[r2SCAN+rVV10] Bi2VTe4 (bismuth vanadium telluride) (No. 166) (remark: without LO-TO splitting): top zone-centre optical mode = 178 1/cm
[r2SCAN] Ta2Os4ZnSn (P4/mmm), (112) surface: surface formation energy = 2.5 J/m2
[Meep, on r2SCAN] W3ReC4 (tungsten rhenium carbide) (No. 187): WGP ER (λ = 365 nm) = 49.4 dB, transmittance of the wire-grid polariser at a wavelength of 365 nm = 59 %
[r2SCAN] LaYSn2O7 (lanthanum yttrium tin oxide) (No. 74), (011) surface plane: surface formation energy = 1.3 J/m2
[r2SCAN+rVV10] Y4Se3S (Pm-3m): atomic volume = 23 A^3/atom
[Boltzmann equation in the hybrid HSE06] B2O3 (Imm2), temperature: 300: orientationally averaged κph at room temperature from the BTE with HSE06 force constants = 153.51 W m-1 K-1, HSE06 lattice thermal conductivity along the least conductive direction at room temperature = 107.9 W m-1 K-1, κph anisotropy ratio (max/min, 300 K, HSE06-BTE) = 2.05, mean relative phonon linewidth at room temperature (BTE, HSE06) = 0.35 %, off-diagonal fraction κOD/κL at room temperature from phonon Boltzmann transport at the HSE06 level = 0.12 %; vs experiment: B2O3 (amorphous): thermal conductivity = 0.58 W/(m K) (300 K)
[Boltzmann equation in PET-MAD, on a structure that the potential relaxed and DFT didn't] MgZrO3 (magnesium zirconium trioxide) (No. 148), temperature: 300: average κL at room temperature (MLIP, BTE) = 8.68 W m-1 K-1, lattice thermal conductivity along the most conductive direction at room temperature from the Boltzmann transport equation with a machine-learned potential = 8.85 W m-1 K-1, lattice thermal conductivity along the least conductive direction at room temperature (BTE, machine-learned potential) = 8.59 W m-1 K-1, ratio of maximum to minimum directional lattice thermal conductivity at room temperature from the Boltzmann transport equation with a machine learning interatomic potential = 1.03, mean phonon thermal conductivity κph at room temperature for isotopically pure material (Boltzmann transport, machine-learned force field) = 8.81 W m-1 K-1, avg. phonon linewidth/frequency (300 K, BTE, ML potential) = 1.91 %
[Boltzmann equation in PET-MAD, on a structure that the potential relaxed and DFT didn't] NaScS2 (sodium scandium sulfide) (No. 164), temperature: 300, grain: 20: average lattice thermal conductivity at room temperature for a grain size of 20 nm (BTE, machine-learning potential) = 3.59 W m-1 K-1
[r2SCAN+rVV10] Mg2AlN2 (magnesium aluminum nitride) (No. 164): formation energy = -0.9 eV per atom
[r2SCAN] (110) MnGe3O8 surface (No. 71): surface formation energy = 1.2 J/m2
[r2SCAN] Cs4ZnGa2SnTe8 (Cc): shear modulus μ = 8 GPa, Young's modulus (Y) = 21 GPa
[r2SCAN] Na2Cd3SnO6 (sodium cadmium tin oxide) (No. 70), (103) surface plane: ionization energy = 5.1 eV
[r2SCAN] Ge3SiO8 (Cmmm), temperature: 300: largest principal value of the r2SCAN BTE lattice thermal conductivity tensor at room temperature = 47.54 W m-1 K-1, direction-averaged phonon thermal conductivity of the isotopically pure crystal at room temperature from the Boltzmann transport equation with r2SCAN = 41.23 W m-1 K-1, relative weight of four-phonon processes in the scattering of heat-conducting phonons at room temperature (r2SCAN Boltzmann transport) = 2.3 %, κ-weighted median phonon MFP (r2SCAN, BTE, 300 K) = 72.0 nm, lattice thermal conductivity along the a axis at room temperature from the Boltzmann transport equation with r2SCAN = 37.02 W m-1 K-1, r2SCAN lattice thermal conductivity κL in the b direction at room temperature from the phonon Boltzmann equation = 33.59 W m-1 K-1
[r2SCAN] ScTaO4 (scandium orthotantalate) (No. 65): magnetization M = 0.0 μB/atom
[r2SCAN+rVV10] MgHf9Ga2Sb4 (magnesium hafnium gallium antimonide) (No. 121), (112) surface plane: surface formation energy = 1.8 J/m2
[r2SCAN] AlTi4N5 (I4/mmm): bulk modulus B = 289 GPa